{"compound": "Zr2CN", "space_group": "R-3m", "method": "PET-OMAD-S (machine-learned potential)", "ΔE_f [eV per atom]": -1.50}
{"compound": "Li2Zn2AsP", "space_group": "P-4m2", "method": "PET-OMat-S (machine-learned potential)", "ΔE_mix vs. F-43m LiZnP and F-43m LiZnAs [meV per atom]": 5.002}